When one CO2 molecule in amorphous phosphosilicate with a 1:8 phosphorus-to-silicon atom ratio (represented by Si32P4O74) (static geometry at the minimum-energy site of one simulation cell, centre 2.98 Å from the closest atom of the guest-free glass, closest contact C···O = 2.97 Å) is calculated with r2SCAN+rVV10 (remark: the glass is a bond-switching model), the net molecular charge (Bader) is -0.01 e, the maximum intramolecular bond length d_max is 1.170 angstrom, the max. glass-atom displacement is 0.09 angstrom and the strain energy stored in the glass is 0.02 eV.

We ran r2SCAN+rVV10 on single Hf atom on freestanding monolayer 1H-MoS2 with one Mo and three adjacent S atoms removed from the upper face (as-landed position, atom supplied from below) and found that its net Bader charge of Hf is 1.65 e, its Hirshfeld atomic spin moment, Hf is 0.25 μB, its total spin magnetic moment is 2 μB, its shortest Hf–S distance d_min is 2.42 angstrom and its shortest Hf–Mo distance d_min is 3.13 angstrom.

We ran PBEsol + Boltzmann transport with a constant mean free path on RhGa3 (Cmcm) (r2SCAN structure, axes a < c < b) (remark: the same calculation in r2SCAN missed its lab check) and found that its apparent charge-carrier density from the modulus of the mean Hall constant at 295 K is 2.65 ×10²² cm⁻³ and its Hall mobility at 295 K divided by the mean free path in nm is 1.50 cm2/V·s.

When gaseous SiHI (name: iodosilylene) is calculated with B2GP-PLYP-D3(BJ)//ωB97X-D3(BJ), the IP_vert is 8.88 eV and the adiabatic ionization energy (AIE) is 8.64 eV.

We ran r2SCAN on r2SCAN+rVV10 geometries on a surface Ru atom (bonded to H, 6 Al and 4 Ru, and to 2 C of the adsorbate; 0.2 Å above the adsorbate-free surface's top heavy atom) beside intact adsorbed acetylacetone (enol) on clean RuAl(110) slab (coverage = 1.00/nm2) and found that its Bader charge on Ru in the ground state is -1.41 e and its Bader charge of Ru with the core hole (hole charge included) is -1.30 e.

When the etch step *NH2 + *NH → *N + NH3(g) (NH3 forming from NH2 and a neighbouring NH; once the site has reacted with 3 HCl) on unpassivated GaN(10-10) surface (0.99 nm² slab model) is calculated with r2SCAN+rVV10 (remark: the initial surface may have a lower form), the zero-point correction to the activation barrier is -0.18 eV and the zero-point correction to the reaction energy (to the separated products) is -0.16 eV.

We ran DD-PBE0 on HSE06 geometries on an oxygen vacancy defect next to a substitutional carbon impurity at the oxygen site in HfO2 (Pca21, #29) (charge -1, spin 1/2, on the O site with 3 Hf at a mean 2.10 Å and the O site with 4 Hf at a mean 2.18 Å, about C1 symmetry, nucleus: O with 3 Hf at 2.03 to 2.15 Å, 3.24 Å from the atom with the most spin) (remark: this charge is never the stable one; the electron may be partly the host's own) and found that its ¹⁷O isotropic hyperfine coupling constant is -15.3 MHz, its uniaxial hyperfine constant b of the oxygen-17 nucleus (A∥ = a + 2b) is -3.59 MHz, its e²qQ/h for ¹⁷O is 1.47 MHz and its site spin magnetisation (Voronoi-cell integration) is 0.048 electrons.

We ran CCSD(T)//ωB97X-D3(BJ) on the gas-phase dissociative electron attachment e⁻ + CoCl2(OH) → CoCl(OH)⁻ + Cl (remark: not checked against measurements; spin-contaminated) and found that its Eth (thermochemical, 0 K) is 0.18 eV.